| formula | symmetry | system | theory | DOS within ~0.4 eV of E_F [states/eV per atom] |
|---|---|---|---|---|
| B3V | C2/m | neutral vanadium monovacancy (v(V)), 24-atom host supercell | HSE | 0.177 |